Within r2SCAN+rVV10 on rev-vdW-DF2 geometries, an ordered monolayer of the thiol C8H18S (R-SH → RS* + ½ H2, R = octyl) on bare (110)-oriented NiAl surface (4.33 molecules per square nanometre, with 1 in the computational cell) (remark: this kind of calculation missed its lab check; such changes were mostly too negative) is found to have a change in work function on coating of -1.42 eV. Substitutional Ag on the Zn site (Ag(Zn)) in sphalerite ZnSe (charge -1, atom: Zn with 4 Se at 2.40 to 2.47 Å, 4.0 Å from the defect) was studied in PBEsol ΔSCF on r2SCAN geometries (remark: such values missed their lab check, which had only other elements), where its core-level Zn 2p binding-energy shift (relative to the perfect crystal) equals -0.39 eV. The band of the bend of OH bonded to two Al (the 3rd highest in wavenumber of 3 such; one mode per cell) at the reacting site before the step O-H* + Si(nPr)Cl3 → O-Si(nPr)Cl2* + HCl on OH-terminated α-Al2O3(0001) with 15.3 bridging OH nm⁻² (1.4 nm² per periodic cell) was studied in rev-vdW-DF2 (remark: such values missed their lab check in r2SCAN+rVV10; less sure, as it couples to atoms that were held), where its harmonic wavenumber equals 747 cm-1. An interstitial Cu atom complexed with substitutional Sc on the Hf site (Cu(i)–Sc(Hf)) in monoclinic HfO2 (space group No. 14) (defect charge -1, electron spin 1/2, point symmetry ~C1) was studied in PBEsol on HSE06 geometries (remark: this charge is never the stable one), where its net spin on all the Cu atoms equals 0.25 electrons, its net spin on all the Hf atoms equals 0.36 electrons, its net spin on all the O atoms equals 0.38 electrons and its net spin on all the Sc atoms equals 0.01 electrons.